First-principles data

| formula | space group | theory | result |
|---|---|---|---|
| cubic NiPSe | No. 198 | r2SCAN | Drude plasma energy ħΩ_p 3.59 eV; rms electron group velocity at EF 3.77 ×10⁵ m/s; ρ0 × λ 15.3 ×10⁻¹⁶ Ω m² |
| Ba5RhBi2 | Pbam | r2SCAN+rVV10 | density of states at the Fermi level with spin-orbit coupling 0.21 per eV per atom |
| CaScHfIr2 | I-4m2 | r2SCAN | absorptive part of the interband relative permittivity at 3 eV 11; absorptive part of the interband relative permittivity at 5 eV 9.8 |
| tetragonal Au₂Zn₂Sn | No. 127 | r2SCAN | volume 18.1 A^3/atom |